- monoclinic Ga₂Cd₄AuAgO₈ (space group C2, #5): TPSS (remark: doubtful: it includes the strain energy of another functional's geometry) ΔH_mix relative to AgCd₂GaO₄ (Aem2) and AuCd₂GaO₄ (Aem2) -0.243 meV atom⁻¹